Computed values

Cu substituting for Al at the coincidence interface of Al-terminated θ-CuAl2(001) with Ti(0001), one antisite atom per 1.08 nm², matched at 3:15 surface cells, rotated by 15°, Ti strained by 0.1% and -3.6% by r2SCAN (remark: not checked against measurements; an idealized interface, with no sites tried inside the Ti; the partner has distorted; may not be fully relaxed; the host has moments that may be an artifact; the interface was relaxed in a higher electronic state; the conductor would break within itself first) → free-surface segregation energy from a substitutional site in bulk CuAl2 (negative if bound) (antisite atom on the Ti fracture surface) 0.13 eV